With DD-r2SCANH, we obtain for MnSrCl₄ (P2/m, #10) (spins parallel) a net magnetic moment μ of 0.83 μ_B/atom.
With SCAN+rVV10, we obtain for BiVO₃ (Pm-3m, #221) (remark: not the ground state) a net magnetic moment μ of 0.36 μ_B/atom.